Compound, Case, Method, Remark, Calculated mean energy of the second-lowest majority-spin impurity band in the gap (above the valence band edge) [eV], Calculated bottom of the second-lowest majority-spin impurity band in the gap (above the valence band edge) [eV], Calculated top of the second-lowest majority-spin impurity band in the gap (above the valence band edge) [eV], Filling of the second-lowest majority-spin impurity band in the gap [%], Share on Re of the second-lowest majority-spin impurity band in the gap [%], Share on Re's neighbors of the second-lowest majority-spin impurity band in the gap [%]
InGaZnO4 (R3m) with Re on 11.1% of the Zn sites (1.4×10²¹ cm⁻³), "crystal with Ga and Zn in separate layers, periodic array of neutral dopants, at the undoped r2SCAN lattice, site symmetry 1, no spin-orbit coupling", HSE06 on r2SCAN geometries, "not checked against measurements; another form is close in energy, and other methods may prefer it", 1.51, 1.49, 1.52, 100, 67, 21